Computed values

HSE06 run on Ga2SiGeO6 (P31m), 9 GPa finished: average electron effective mass = 0.36 mₑ
r2SCAN run on HfAu5Zn4 (P4/mmm), -1% (001) biaxial strain finished: cell volume per atom = 16.2 Å³ per atom
HSE06 run on LaY3Zn3Ga (R-3m), 25% unlike-species pairs, R-3m ordering (remark: doubtful: it includes the strain energy of another functional's geometry) finished: relative energy taking the R3m atomic ordering with 50% unlike-species pairs as zero = -3.280 meV atom⁻¹
HSE06 run on Au2ZnSiSeTe3 (P1) finished: calculated energy band gap = 1.24 eV
HSE06 run on BaAl4O7 (C2/c), uniaxial strain ∥ [001]: +2.4% finished: unit cell dimension a = 13.18 Å, lattice parameter b = 9.195 Å, length of lattice vector c = 5.752 Å, volumetric mass density = 3.532 g/cc, average distance from each atom to its closest neighbor = 1.825 Å, min. Al–1NN distance = 1.722 Å
HSE06+D3 run on SbGaO3 (P4mm) finished: average electron effective mass = 0.36 mₑ
LDA run on Ga6TeSe2S3 (P3m1) (remark: doubtful: it includes the strain energy of another functional's geometry) finished: ΔHf = -0.56 eV per atom
HISS run on YNiLi (Pmma) finished: density of states within about 0.2 eV of the Fermi energy = 0.572 states/eV per atom
HSE06 run on Fe3Co4Ge2 (P-3m1) finished: magnetic moment per atom = 1.78 μB/atom
HSE06 run on W5Se8Te2 (P3m1) finished: density of states within about 0.4 eV of the Fermi energy = 0.297 states/eV per atom
HSE06 run on Sc2SiS (R-3m) (remark: doubtful: it includes the strain energy of another functional's geometry) finished: ΔHf = -1.39 eV per atom
HSE06 run on Zr4Ti2VBi (Amm2) finished: density of states within about 0.2 eV of the Fermi energy = 0.707 states/eV per atom